First-principles data

Within hybrid DFT (HSE06), LiLuS2 (R-3m) is found to have an energy of formation of -2.02 eV/atom. Within DFT-PBEsol, Pd$_{3}$Al (No. 63) is found to have an energy of formation of -0.58 eV/atom. TlBiMo$_{2}$O$_{8}$ (No. 46) was studied in DFT (r2SCAN), where its energy of formation equals -1.86 eV/atom. Within DFT (r2SCAN), LaNiRhAs$_{2}$ (No. 129) is found to have an energy of formation of -0.97 eV/atom. Within hybrid DFT (HSE06), LaGaO$_{3}$ (No. 221) is found to have an energy of formation of -2.75 eV/atom. Nb$_{4}$C$_{3}$ (No. 166) was studied in r²SCAN+rVV10, where its energy of formation equals -0.67 eV/atom. Br5Cl (C2) was studied in r²SCAN+D4, where its energy of formation equals -0.03 eV/atom. Measurements on CuN3 (I41/a) find a formation enthalpy of 280 kJ/mol. Within DFT (r2SCAN), CuN$_{3}$ (No. 63) is found to have an energy of formation of 0.54 eV/atom. Within DFT (r2SCAN), ReTeS (No. 216) is found to have an energy of formation of -0.45 eV/atom. Li$_{4}$H$_{3}$ (No. 123) was studied in rev-vdW-DF2, where its energy of formation equals -0.33 eV/atom. Measurements on CdO (monteponite, Fm-3m) find a formation enthalpy of -258.2 kJ/mol. wurtzite CdO was studied in DFT (r2SCAN), where its energy of formation equals -1.18 eV/atom. ScHfIr2 (Fm-3m) was studied in DFT (r2SCAN), where its energy of formation equals -1.04 eV/atom.